Simulation summary

GGA-PBEsol run on Cu2Ti3CrS8 in No. 166, N at the S position (next to 1 Cu and 3 Ti), substituted fraction x = 1/16 (remark: not the ground state) finished: mean density of states in a window of roughly ±0.4 eV centred on EF = 0.317 states/eV per atom, maximum spin magnetic moment on a single atom = 2.510 Bohr magnetons
r²SCAN run on PtBiSb in P213, neutral Pt-on-Bi antisite, 24-atom cell finished: mean density of states in a window of roughly ±0.4 eV centred on EF = 0.308 states/eV per atom
LDA run on TiNi3Si4 in Pmc21, neutral Ni vacancy (8-fold site), 32-atom cell finished: mean density of states in a window of roughly ±0.4 eV centred on EF = 0.454 states/eV per atom
r2SCAN+rVV10 run on TaRu2Rh in No. 123 finished: mean density of states in a window of roughly ±0.4 eV centred on EF = 0.892 states/eV per atom
HLE17 run on Ni2In2Bi in No. 156, Pb at the Bi position, substituted fraction x = 1/6 finished: mean density of states in a window of roughly ±0.4 eV centred on EF = 0.443 states/eV per atom
HSE run on Co2In3 in No. 164 finished: mean density of states in a window of roughly ±0.4 eV centred on EF = 0.365 states/eV per atom, spin polarization near EF = -39.38 %, maximum spin magnetic moment on a single atom = 1.789 Bohr magnetons
GGA-PBEsol run on Au5Ag2Cu in No. 12, neutral vacant Au site (next to 8 Au and 4 Cu), supercell of 32 atoms finished: mean density of states in a window of roughly ±0.4 eV centred on EF = 0.284 states/eV per atom
GGA-PBEsol run on Ba3LaRu2O9 in No. 194, Rh at the Ru position, substituted fraction x = 1/4 finished: mean density of states in a window of roughly ±0.4 eV centred on EF = 0.367 states/eV per atom, spin polarization near EF = -31.98 %, net μ_spin per cell = 4.99 Bohr magnetons, maximum spin magnetic moment on a single atom = 0.930 Bohr magnetons
OFR2 run on HfTi2Fe3Ir3Ga3 in No. 44 finished: mean density of states in a window of roughly ±0.4 eV centred on EF = 0.328 states/eV per atom
HSE run on V10Ge7 in P-31m, Al substituting for Ge (6-fold site), 14.3% Al finished: mean density of states in a window of roughly ±0.4 eV centred on EF = 0.470 states/eV per atom
r²SCAN run on Pt11In5 in P2/m, neutral Pt vacancy (site 1 of 7), 32-atom cell finished: mean density of states in a window of roughly ±0.4 eV centred on EF = 0.409 states/eV per atom
optB86b-vdW run on CaMg4Ge3 in No. 123 finished: mean density of states in a window of roughly ±0.4 eV centred on EF = 0.210 states/eV per atom
GGA-PBEsol run on TiTaC2 in No. 166, Mn at the Ta position (site 1 of 2), 25% Mn substitution finished: mean density of states in a window of roughly ±0.4 eV centred on EF = 0.287 states/eV per atom, spin polarization near EF = -10.52 %, net μ_spin per cell = 2.086 Bohr magnetons, maximum spin magnetic moment on a single atom = 1.994 Bohr magnetons
HSE run on Cu7Sn in No. 225 (remark: doubtful) finished: mean density of states in a window of roughly ±0.4 eV centred on EF = 0.229 states/eV per atom
HISS run on HfZrCN in No. 119, P at the C position, substituted fraction x = 1/8 finished: mean density of states in a window of roughly ±0.4 eV centred on EF = 0.199 states/eV per atom
r²SCAN run on Mo5RuAl2 in No. 115 finished: mean density of states in a window of roughly ±0.4 eV centred on EF = 0.541 states/eV per atom